Relaxed structures from a DFT study of Pt on Mg's site in MgZnO2 (Pmc21)

They can include metastable forms and reference structures, such as a clean host or a free molecule. Learned potentials proposed many of the starting structures, and made any amorphous part.

A periodic cell (Mg15O32PtZn16, charge -1, atomic moments summing to 0.9 μB), relaxed in r2SCAN with forces of up to 0.25 eV/Å left:
64
Lattice="-6.5291 5.614 5.1527 -6.5291 5.614 -5.1527 -6.5291 -5.614 5.1527" pbc="T T T"
Mg -6.522 4.698 -2.551
O -8.154 3.728 -2.035
O -4.892 3.726 -2.038
O -9.776 6.502 -1.955
Mg -3.188 0.895 -0.08
Zn -8.178 3.677 -0.05
Zn -4.84 3.678 -0.054
Mg -9.768 0.909 -0.029
Mg -6.475 0.903 -0.037
Zn -11.42 3.676 -0.009
Mg -9.799 6.552 -0.001
Zn -11.458 9.392 -0.026
O -8.104 1.795 0.536
O -4.832 1.797 0.541
O -6.504 4.546 0.516
O -11.439 7.481 0.527
O -13.045 4.686 0.556
O -9.761 4.685 0.558
O -13.077 10.287 0.641
O -11.219 1.916 0.666
Mg -9.794 -0.988 2.535
Mg -3.238 -0.952 2.545
Zn -8.165 1.794 2.512
Zn -4.846 1.814 2.528
Mg -6.519 4.495 2.478
Mg -13.048 4.626 2.529
Mg -9.797 4.603 2.518
Zn -14.646 7.471 2.522
Zn -11.48 7.475 2.507
Mg -6.514 -1.005 2.553
Zn -11.442 1.813 2.566
Zn -14.608 1.807 2.724
O -8.166 -1.887 3.141
O -4.861 -1.86 3.141
O -6.5 0.878 3.117
O -11.428 3.734 3.134
O -8.171 3.669 3.104
O -4.873 3.69 3.135
O -16.243 6.485 3.149
O -13.057 6.49 3.147
O -9.893 6.489 3.088
O -9.761 0.855 3.157
O -14.671 3.735 3.157
O -13.005 0.889 3.345
Pt -6.923 -4.66 4.518
Zn -8.109 -1.961 5.145
Mg -9.734 0.906 5.104
Mg -6.512 0.934 5.084
Zn -14.667 3.725 5.135
Zn -11.397 3.718 5.1
Zn -8.146 3.759 5.102
Mg -12.996 0.895 5.352
O -9.756 -0.97 5.726
O -14.698 1.847 5.723
O -8.123 1.847 5.69
O -11.312 1.862 5.677
O -16.31 4.649 5.722
O -13.032 4.653 5.739
O -9.787 4.667 5.733
O -8.21 -3.776 5.939
Mg -9.778 -1 7.698
O -12.84 0.812 7.717
Zn -14.771 1.835 7.689
Zn -11.234 1.918 7.666

A periodic cell (Mg15O32PtZn16, charge -2), relaxed in r2SCAN with forces of up to 0.31 eV/Å left:
64
Lattice="-6.5291 5.614 5.1527 -6.5291 5.614 -5.1527 -6.5291 -5.614 5.1527" pbc="T T T"
Mg -6.548 4.668 -2.538
O -8.196 3.713 -1.991
O -4.903 3.709 -1.989
O -9.793 6.503 -1.962
Mg -9.716 0.857 -0.064
Mg -3.383 0.858 -0.065
Mg -6.551 0.906 -0.023
Zn -8.207 3.696 -0.011
Zn -4.896 3.686 -0.008
Zn -11.523 3.779 0.002
Mg -9.805 6.552 -0.006
Zn -11.439 9.383 0.013
Pt -13.079 1.769 0.501
O -8.144 1.806 0.566
O -4.956 1.799 0.57
O -6.55 4.512 0.631
O -9.811 4.69 0.578
O -13.08 4.902 0.585
O -11.413 7.47 0.563
O -11.04 1.95 0.667
O -13.079 10.061 0.693
Zn -8.228 1.837 2.541
Zn -4.864 1.832 2.543
Mg -13.081 4.629 2.519
Mg -9.826 4.613 2.532
Zn -14.694 7.466 2.527
Zn -11.461 7.46 2.533
Mg -9.828 -0.965 2.572
Mg -6.55 -0.954 2.582
Mg -3.274 -0.968 2.574
Zn -14.604 1.808 2.638
Zn -11.553 1.817 2.641
Mg -6.547 4.567 2.611
O -6.547 0.939 3.133
O -16.312 6.482 3.14
O -9.838 6.484 3.14
O -8.19 -1.84 3.153
O -4.911 -1.846 3.153
O -9.831 0.894 3.188
O -14.701 3.745 3.17
O -8.214 3.71 3.162
O -4.882 3.706 3.163
O -11.457 3.753 3.171
O -13.08 6.505 3.17
O -13.077 0.822 3.488
Mg -9.826 0.941 5.144
Mg -6.55 1.086 5.093
Zn -14.69 3.69 5.148
Zn -11.467 3.702 5.146
Zn -8.111 -1.829 5.153
Zn -8.191 3.774 5.163
Mg -13.076 0.877 5.512
O -9.825 -0.922 5.73
O -8.216 1.859 5.711
O -8.59 -3.658 5.817
O -14.768 1.868 5.761
O -11.388 1.877 5.76
O -16.308 4.654 5.759
O -13.082 4.672 5.767
O -9.848 4.658 5.763
Mg -9.801 -1.003 7.685
O -13.075 0.862 7.751
Zn -14.712 1.868 7.801
Zn -11.436 1.862 7.798

A periodic cell (Mg15O32PtZn16, atomic moments summing to 1.8 μB), relaxed in r2SCAN with forces of up to 0.20 eV/Å left:
64
Lattice="-6.5291 5.614 5.1527 -6.5291 5.614 -5.1527 -6.5291 -5.614 5.1527" pbc="T T T"
Mg -6.55 4.6 -2.47
O -4.88 3.743 -1.969
O -9.761 6.561 -1.991
O -8.204 3.735 -1.943
Zn -11.443 3.888 -0.055
Mg -9.815 0.977 -0.014
Mg -6.518 0.974 -0.013
Mg -3.209 0.967 -0.01
Zn -8.178 3.745 0.038
Zn -4.888 3.733 0.017
Mg -9.753 6.594 -0.016
Zn -11.366 9.319 -0.025
Pt -12.879 0.571 0.169
O -8.162 1.856 0.583
O -4.867 1.85 0.582
O -11.367 2.06 0.556
O -9.782 4.742 0.599
O -6.524 4.695 0.61
O -13.063 4.769 0.605
O -11.389 7.455 0.583
O -13.157 9.849 0.722
Mg -9.806 -0.942 2.571
Mg -6.536 -0.915 2.552
Mg -3.253 -0.928 2.568
Zn -14.646 1.888 2.563
Zn -11.459 1.905 2.552
Zn -8.176 1.861 2.56
Zn -4.887 1.865 2.565
Mg -13.061 4.69 2.568
Mg -9.806 4.687 2.56
Mg -6.531 4.666 2.592
Zn -14.7 7.483 2.572
Zn -11.41 7.483 2.571
O -8.16 -1.815 3.148
O -4.899 -1.803 3.124
O -8.182 3.754 3.137
O -13.049 0.896 3.205
O -9.829 0.936 3.154
O -6.531 0.95 3.178
O -14.684 3.767 3.16
O -11.433 3.779 3.164
O -4.893 3.75 3.153
O -16.326 6.531 3.176
O -13.053 6.558 3.173
O -9.77 6.552 3.179
Zn -8.118 -1.825 5.129
Mg -9.837 0.92 5.132
Zn -8.323 3.635 5.094
Zn -14.685 3.761 5.147
Mg -13.053 0.964 5.181
Mg -6.536 1.013 5.153
Zn -11.443 3.759 5.151
O -8.113 -3.689 5.732
O -9.79 -0.937 5.748
O -8.222 1.797 5.739
O -11.425 1.88 5.744
O -13.065 4.72 5.74
O -14.671 1.89 5.757
O -16.324 4.711 5.752
O -9.806 4.714 5.752
Mg -9.79 -0.949 7.716
Zn -11.393 1.918 7.743
Zn -14.674 1.91 7.758
O -13.028 0.958 8.267

A periodic cell (Mg15O32PtZn16, charge +1, atomic moments summing to 2.7 μB), relaxed in r2SCAN with forces of up to 0.14 eV/Å left:
64
Lattice="-6.5291 5.614 5.1527 -6.5291 5.614 -5.1527 -6.5291 -5.614 5.1527" pbc="T T T"
Mg -9.789 4.664 -2.576
Mg -6.526 4.627 -2.504
O -8.173 3.744 -1.984
O -4.878 3.743 -1.983
O -9.797 6.533 -1.972
Pt -13.056 0.898 0.04
Mg -9.749 0.946 -0.016
Mg -3.303 0.946 -0.016
Mg -6.526 0.963 -0.003
Zn -8.161 3.743 0.002
Zn -4.892 3.743 0.002
Zn -11.42 3.83 -0.019
Mg -13.055 6.58 0.002
Mg -9.785 6.564 -0.003
Zn -11.35 9.3 -0.023
O -11.339 1.941 0.624
O -8.152 1.868 0.592
O -4.901 1.868 0.592
O -13.055 4.706 0.609
O -9.781 4.701 0.605
O -6.526 4.704 0.582
O -11.413 7.455 0.595
O -13.054 10.144 0.648
Mg -6.526 4.624 2.543
Mg -9.792 -0.95 2.577
Mg -6.526 -0.941 2.567
Zn -14.705 1.882 2.648
Zn -11.405 1.883 2.647
Zn -8.154 1.866 2.575
Zn -4.901 1.865 2.575
Mg -13.055 4.669 2.582
Mg -9.788 4.662 2.569
Zn -14.686 7.478 2.581
Zn -11.425 7.477 2.581
O -13.055 0.915 3.15
O -8.154 -1.854 3.161
O -4.898 -1.854 3.162
O -9.785 0.919 3.181
O -6.527 0.923 3.186
O -14.689 3.764 3.167
O -11.42 3.765 3.167
O -8.157 3.757 3.164
O -4.894 3.756 3.164
O -16.331 6.533 3.177
O -13.055 6.537 3.181
O -9.779 6.533 3.177
Zn -8.161 -1.785 5.133
Mg -13.055 0.96 5.139
Zn -8.23 3.688 5.129
Mg -9.797 0.949 5.151
Zn -14.681 3.761 5.153
Zn -11.431 3.76 5.153
O -8.168 1.843 5.747
O -14.685 1.871 5.716
O -11.425 1.871 5.717
O -8.242 -3.674 5.777
O -9.8 -0.913 5.757
O -16.326 4.703 5.758
O -13.055 4.705 5.753
O -9.784 4.703 5.757
Mg -9.792 -0.952 7.722
Zn -14.737 1.907 7.689
Zn -11.374 1.907 7.689
O -13.055 0.934 8.218

A periodic cell (Mg39O80PtZn40, charge +2, atomic moments summing to 1.8 μB), relaxed in r2SCAN with forces of up to 0.15 eV/Å left:
160
Lattice="13.0582 0 0 6.5291 5.614 -10.3053 6.5291 11.228 5.1527" pbc="T T T"
O 19.611 6.522 -7.938
Mg 13.06 10.284 -7.772
Mg 6.525 4.546 -7.745
Mg 9.799 4.644 -7.715
Mg 16.311 4.64 -7.714
Mg 13.054 4.65 -7.701
Zn 8.263 7.548 -7.666
Zn 11.447 7.498 -7.72
Zn 14.678 7.488 -7.716
Zn 17.875 7.53 -7.681
Mg 9.803 10.298 -7.721
Mg 16.314 10.288 -7.719
Mg 19.584 10.299 -7.717
O 11.43 9.38 -7.153
O 14.685 9.372 -7.152
O 9.801 6.525 -7.124
O 13.058 6.53 -7.125
O 16.327 6.521 -7.125
O 17.958 9.374 -7.141
O 21.218 9.391 -7.135
O 13.056 12.147 -7.144
O 16.305 12.16 -7.139
O 19.578 12.159 -7.117
O 22.858 12.168 -7.14
Zn 4.885 3.725 -5.155
Zn 8.175 3.724 -5.156
Mg 13.058 6.574 -5.157
Zn 11.428 9.362 -5.151
Zn 14.68 9.359 -5.15
Mg 13.056 12.17 -5.17
Mg 16.324 12.172 -5.164
Mg 22.839 12.173 -5.165
Zn 14.8 14.883 -5.218
Zn 24.342 14.874 -5.222
Zn 11.428 3.731 -5.127
Zn 14.683 3.733 -5.129
Mg 9.809 6.561 -5.148
Mg 16.31 6.559 -5.15
Zn 8.162 9.388 -5.134
Zn 17.947 9.37 -5.142
Mg 19.579 12.195 -5.147
Zn 17.965 14.968 -5.136
Zn 21.188 14.964 -5.136
O 9.789 4.692 -4.551
O 13.055 4.702 -4.56
O 16.326 4.69 -4.555
O 8.198 7.5 -4.562
O 11.428 7.478 -4.569
O 14.689 7.474 -4.569
O 17.923 7.49 -4.56
O 13.056 10.31 -4.551
O 19.579 10.315 -4.554
O 11.419 13.062 -4.558
O 14.689 13.067 -4.557
O 17.942 13.09 -4.558
O 21.22 13.085 -4.558
O 13.028 15.73 -4.629
O 6.532 4.651 -4.534
O 9.796 10.314 -4.545
O 16.318 10.309 -4.549
O 16.305 15.93 -4.537
O 19.578 15.928 -4.521
O 22.845 15.919 -4.535
Mg 6.534 6.57 -4.403
Zn 4.9 1.839 -2.578
Zn 8.168 1.835 -2.579
Mg 9.799 4.65 -2.586
Mg 13.056 4.681 -2.602
Mg 16.322 4.653 -2.592
Zn 11.444 7.497 -2.584
Zn 14.671 7.494 -2.582
Mg 9.8 10.297 -2.568
Mg 13.058 10.273 -2.582
Mg 16.316 10.293 -2.572
Mg 19.584 10.296 -2.585
Zn 11.419 13.068 -2.566
Zn 14.702 13.071 -2.565
Zn 17.958 13.099 -2.569
Zn 21.222 13.099 -2.57
Zn 11.42 1.87 -2.527
Zn 14.706 1.879 -2.531
Mg 6.533 4.518 -2.54
Zn 8.284 7.558 -2.529
Zn 17.837 7.552 -2.527
O 6.532 6.516 -2.231
O 4.866 3.722 -1.978
O 8.197 3.717 -1.976
O 11.442 3.756 -1.997
O 14.678 3.766 -2.002
O 9.821 6.516 -1.966
O 13.056 6.535 -1.963
O 16.296 6.516 -1.965
O 8.154 9.402 -1.976
O 11.422 9.372 -1.994
O 14.693 9.37 -1.996
O 17.96 9.399 -1.974
O 13.06 12.145 -1.97
O 16.334 12.153 -1.952
O 19.588 12.153 -1.965
O 11.418 14.967 -1.99
O 14.693 14.97 -1.992
O 17.951 14.973 -1.964
O 21.215 14.973 -1.965
O 9.785 12.155 -1.949
Mg 6.532 6.571 -0.147
Mg 3.321 0.931 -0.032
Mg 9.739 0.919 -0.031
Mg 6.531 0.953 0.016
Zn 4.892 3.745 0.007
Zn 8.176 3.74 0.01
Zn 11.425 3.851 -0.037
Zn 14.695 3.897 -0.049
Mg 9.8 6.587 0.007
Mg 13.052 6.612 0.006
Mg 16.318 6.594 0.008
Zn 8.146 9.393 0.025
Zn 11.43 9.372 -0.009
Zn 14.689 9.371 -0.01
Zn 17.971 9.39 0.026
Mg 9.783 12.189 0.021
Mg 13.061 12.177 0.001
Mg 16.338 12.186 0.019
Mg 19.589 12.191 -0.005
Pt 13.098 0.895 0.302
O 11.338 1.943 0.546
O 1.728 1.987 0.541
O 6.534 4.723 0.536
O 8.134 7.477 0.513
O 17.986 7.475 0.514
O 4.899 1.867 0.597
O 8.164 1.862 0.599
O 3.273 4.719 0.612
O 9.796 4.71 0.612
O 13.053 4.723 0.612
O 11.419 7.493 0.598
O 14.691 7.49 0.595
O 9.793 10.312 0.593
O 13.059 10.31 0.608
O 16.324 10.31 0.592
O 11.427 13.08 0.593
O 14.696 13.08 0.593
O 21.201 13.081 0.649
O 19.586 10.346 0.668
O 17.977 13.079 0.651
Zn 4.913 7.462 2.516
Zn 8.14 7.465 2.513
Mg 16.304 10.254 2.549
Zn 11.418 7.498 2.586
Zn 14.678 7.497 2.584
Mg 6.526 10.261 2.639
Mg 9.804 10.259 2.552
Mg 13.054 10.268 2.579
O 8.172 9.348 3.136
O 17.936 9.347 3.133
O 11.422 9.375 3.185
O 14.684 9.373 3.184
O 9.788 12.124 3.173
O 13.061 12.14 3.196
O 16.336 12.117 3.172
O 19.603 12.136 3.41

A periodic cell (Mg39O80PtZn40, atomic moments summing to 1.8 μB), relaxed in r2SCAN:
160
Lattice="13.0582 0 0 6.5291 5.614 -10.3053 6.5291 11.228 5.1527" pbc="T T T"
Zn 8.119 7.479 -7.752
Zn 17.997 7.476 -7.752
Mg 9.795 4.667 -7.706
Mg 13.059 4.673 -7.721
Mg 16.322 4.667 -7.708
Zn 11.415 7.495 -7.732
Zn 14.701 7.497 -7.736
Mg 9.783 10.27 -7.734
Mg 13.057 10.277 -7.725
Mg 16.332 10.269 -7.734
Mg 19.586 10.287 -7.728
Mg 6.531 4.612 -7.522
O 6.529 6.52 -7.067
O 9.774 6.549 -7.136
O 16.34 6.548 -7.137
O 13.059 6.552 -7.137
O 11.421 9.376 -7.14
O 14.693 9.376 -7.141
O 17.964 9.361 -7.143
O 21.209 9.362 -7.143
O 16.325 12.145 -7.127
O 22.843 12.146 -7.127
O 13.055 12.15 -7.117
O 19.584 12.157 -7.113
Zn 11.427 3.767 -5.151
Zn 14.695 3.767 -5.151
Mg 9.785 6.591 -5.16
Mg 13.057 6.591 -5.163
Mg 16.329 6.591 -5.16
Zn 8.148 9.358 -5.151
Zn 17.962 9.356 -5.152
Mg 16.349 12.154 -5.153
Mg 22.826 12.157 -5.153
Zn 14.777 14.9 -5.156
Zn 24.405 14.902 -5.153
Zn 4.866 3.735 -5.092
Zn 8.192 3.735 -5.092
Mg 6.528 6.582 -5.102
Zn 11.418 9.365 -5.147
Zn 14.688 9.365 -5.147
Mg 13.058 12.181 -5.142
Mg 19.587 12.19 -5.143
Zn 17.965 14.973 -5.136
Zn 21.209 14.974 -5.141
O 13.06 4.721 -4.563
O 11.422 7.483 -4.569
O 14.692 7.483 -4.568
O 11.396 13.035 -4.554
O 14.722 13.034 -4.555
O 17.958 13.091 -4.552
O 21.216 13.093 -4.553
O 6.53 4.691 -4.549
O 9.804 4.727 -4.534
O 16.315 4.728 -4.533
O 8.161 7.486 -4.545
O 17.954 7.485 -4.544
O 9.779 10.297 -4.542
O 13.055 10.308 -4.546
O 16.331 10.295 -4.542
O 19.584 10.319 -4.539
O 16.33 15.924 -4.528
O 19.588 15.932 -4.539
O 22.846 15.923 -4.53
O 13.064 15.469 -4.285
Zn 4.9 1.87 -2.551
Zn 8.158 1.869 -2.55
Zn 11.388 1.937 -2.576
Zn 14.732 1.935 -2.575
Mg 6.528 4.662 -2.568
Mg 9.786 4.699 -2.565
Mg 13.058 4.693 -2.594
Mg 16.329 4.7 -2.564
Zn 8.159 7.504 -2.56
Zn 11.419 7.501 -2.578
Zn 14.689 7.501 -2.578
Zn 17.953 7.505 -2.559
Mg 9.786 10.277 -2.569
Mg 13.057 10.284 -2.574
Mg 16.328 10.276 -2.569
Mg 19.586 10.292 -2.563
Zn 11.422 13.099 -2.565
Zn 14.703 13.098 -2.564
Zn 17.961 13.107 -2.557
Zn 21.224 13.107 -2.558
O 4.892 3.763 -1.989
O 8.165 3.762 -1.989
O 11.421 3.81 -2
O 14.695 3.809 -1.999
O 6.527 6.537 -1.973
O 9.789 6.562 -1.956
O 13.055 6.56 -1.976
O 16.321 6.564 -1.956
O 8.153 9.382 -1.972
O 11.424 9.382 -1.986
O 14.69 9.383 -1.986
O 17.962 9.382 -1.971
O 9.79 12.145 -1.964
O 16.334 12.144 -1.965
O 13.061 12.156 -1.965
O 19.592 12.16 -1.954
O 17.96 14.995 -1.986
O 21.216 14.994 -1.986
O 11.384 14.961 -1.919
O 14.734 14.959 -1.918
Pt 13.055 0.464 0.029
Mg 3.231 0.951 -0.001
Mg 6.529 0.964 0.017
Mg 9.829 0.951 -0.002
Zn 8.173 3.749 0.004
Zn 4.891 3.75 0.004
Zn 11.459 3.784 -0.019
Zn 14.662 3.781 -0.018
Mg 6.529 6.571 0.002
Mg 9.795 6.587 0.014
Mg 13.058 6.607 -0.005
Mg 16.321 6.586 0.014
Zn 8.151 9.369 0.017
Zn 11.426 9.375 0.003
Zn 14.695 9.375 0.002
Zn 17.968 9.369 0.017
Mg 9.793 12.188 0.006
Mg 13.059 12.192 0.009
Mg 16.326 12.188 0.005
Mg 19.589 12.209 0.023
O 1.615 1.918 0.564
O 4.878 1.861 0.582
O 8.182 1.86 0.58
O 11.442 1.922 0.563
O 3.26 4.707 0.599
O 6.531 4.696 0.604
O 9.801 4.708 0.599
O 13.061 4.749 0.61
O 8.155 7.484 0.596
O 11.424 7.497 0.597
O 14.691 7.497 0.596
O 17.961 7.483 0.596
O 9.79 10.316 0.609
O 13.06 10.319 0.611
O 16.33 10.317 0.61
O 19.588 10.334 0.632
O 11.425 13.079 0.614
O 14.694 13.079 0.615
O 17.945 13.115 0.582
O 21.232 13.115 0.583
Zn 4.895 7.483 2.582
Zn 8.157 7.482 2.582
Zn 11.425 7.495 2.585
Zn 14.684 7.495 2.584
Mg 9.793 10.282 2.576
Mg 13.057 10.28 2.585
Mg 16.324 10.283 2.577
Mg 19.586 10.323 2.606
O 19.588 12.27 3.078
O 8.158 9.372 3.174
O 11.421 9.378 3.178
O 14.694 9.378 3.175
O 17.957 9.372 3.176
O 13.057 12.148 3.2
O 9.79 12.152 3.184
O 16.329 12.154 3.182

A periodic cell (Mg39O80PtZn40, charge -2), relaxed in r2SCAN:
160
Lattice="13.0582 0 0 6.5291 5.614 -10.3053 6.5291 11.228 5.1527" pbc="T T T"
Pt 18.901 6.136 -9.895
Mg 16.34 4.674 -7.755
Zn 8.12 7.467 -7.755
Mg 6.527 4.705 -7.719
Mg 9.783 4.669 -7.724
Mg 13.056 4.665 -7.729
Zn 18.035 7.407 -7.742
Zn 11.403 7.467 -7.747
Zn 14.715 7.467 -7.748
Mg 9.767 10.25 -7.729
Mg 16.352 10.229 -7.734
Mg 13.056 10.257 -7.728
Mg 19.585 10.252 -7.73
O 9.801 6.528 -7.1
O 13.06 6.544 -7.139
O 16.329 6.536 -7.102
O 17.977 9.334 -7.11
O 11.417 9.361 -7.148
O 14.696 9.36 -7.147
O 21.203 9.378 -7.088
O 13.054 12.134 -7.135
O 16.339 12.112 -7.118
O 19.569 12.127 -7.101
O 22.82 12.127 -7.115
O 6.595 6.538 -6.937
Zn 11.406 3.764 -5.155
Zn 14.709 3.775 -5.165
Mg 13.056 6.586 -5.176
Zn 11.412 9.372 -5.16
Zn 14.684 9.367 -5.157
Mg 13.042 12.224 -5.158
Zn 14.841 14.887 -5.224
Zn 21.12 14.897 -5.153
Zn 24.412 15.046 -5.157
Zn 4.897 3.764 -5.127
Zn 8.154 3.758 -5.132
Mg 9.783 6.593 -5.148
Mg 16.331 6.587 -5.145
Zn 17.978 9.331 -5.135
Zn 8.143 9.363 -5.121
Mg 16.356 12.128 -5.142
Mg 19.567 12.138 -5.126
Mg 22.82 12.187 -5.137
Zn 17.951 14.927 -5.141
Mg 6.546 6.567 -5.021
O 13.057 4.723 -4.577
O 11.43 7.49 -4.569
O 14.684 7.486 -4.567
O 13.049 10.328 -4.569
O 14.735 13.009 -4.578
O 11.387 13.1 -4.589
O 22.669 15.85 -4.55
O 6.529 4.685 -4.47
O 9.776 4.732 -4.539
O 16.333 4.731 -4.521
O 8.18 7.496 -4.49
O 17.953 7.469 -4.502
O 9.791 10.313 -4.539
O 16.331 10.27 -4.537
O 19.575 10.299 -4.457
O 21.172 13.034 -4.513
O 17.958 13.056 -4.517
O 13.214 15.512 -4.492
O 16.364 15.915 -4.544
O 19.54 15.911 -4.548
Zn 4.893 1.875 -2.562
Zn 8.148 1.879 -2.571
Zn 14.718 1.904 -2.557
Mg 9.78 4.676 -2.579
Mg 13.064 4.669 -2.613
Mg 16.327 4.677 -2.556
Zn 11.422 7.493 -2.588
Zn 14.685 7.495 -2.585
Mg 9.791 10.288 -2.575
Mg 13.052 10.299 -2.6
Mg 16.316 10.277 -2.57
Zn 11.421 13.139 -2.609
Zn 14.685 13.134 -2.599
Zn 11.402 1.869 -2.521
Mg 6.523 4.648 -2.511
Zn 8.164 7.503 -2.52
Zn 17.947 7.495 -2.527
Mg 19.58 10.307 -2.466
Zn 17.976 13.085 -2.489
Zn 21.182 13.096 -2.494
O 4.884 3.753 -1.958
O 8.167 3.758 -1.964
O 11.424 3.799 -2.033
O 14.69 3.795 -1.993
O 9.805 6.546 -1.957
O 13.054 6.545 -1.985
O 16.305 6.551 -1.954
O 8.175 9.382 -1.964
O 11.431 9.379 -2.003
O 14.671 9.379 -1.998
O 17.933 9.372 -1.96
O 16.298 12.142 -1.973
O 9.808 12.155 -1.989
O 13.05 12.163 -1.992
O 11.425 14.99 -1.951
O 14.692 14.988 -1.953
O 17.95 14.995 -1.996
O 21.224 15.005 -1.994
O 6.528 6.535 -1.943
O 19.581 12.158 -1.807
Zn 11.452 3.897 -0.064
Mg 3.247 0.949 0.004
Mg 6.523 0.932 -0.005
Mg 9.784 0.894 -0.006
Zn 4.864 3.73 0.042
Zn 8.19 3.725 0.032
Zn 14.667 3.739 -0.001
Mg 6.523 6.561 0.032
Mg 9.796 6.598 0.006
Mg 13.063 6.609 -0.018
Mg 16.307 6.578 0.012
Zn 8.167 9.364 0.027
Zn 11.428 9.38 -0.018
Zn 14.683 9.383 -0.008
Zn 17.935 9.354 0.033
Mg 9.816 12.207 -0.021
Mg 13.05 12.207 -0.02
Mg 16.297 12.197 0.001
Mg 19.586 12.201 0.304
O 21.306 13.154 0.548
O 4.915 1.845 0.579
O 8.139 1.841 0.578
O 11.15 2.159 0.604
O 3.269 4.736 0.614
O 6.53 4.681 0.606
O 9.773 4.759 0.611
O 13.076 4.773 0.613
O 8.163 7.469 0.586
O 11.431 7.503 0.584
O 14.683 7.505 0.584
O 17.941 7.459 0.591
O 19.579 10.222 0.595
O 9.809 10.331 0.587
O 13.05 10.334 0.59
O 16.3 10.32 0.608
O 11.438 13.101 0.6
O 14.665 13.098 0.592
O 17.867 13.147 0.567
O 1.809 1.986 0.664
O 19.603 12.171 2.538
Zn 8.172 7.447 2.572
Zn 4.871 7.46 2.585
Zn 11.423 7.473 2.577
Zn 14.667 7.463 2.575
Mg 6.514 10.259 2.615
Mg 9.797 10.289 2.556
Mg 13.039 10.275 2.564
Mg 16.297 10.264 2.588
O 8.19 9.338 3.111
O 14.65 9.343 3.148
O 17.919 9.33 3.137
O 11.415 9.354 3.16
O 9.804 12.143 3.181
O 13.048 12.137 3.177
O 16.276 12.138 3.163
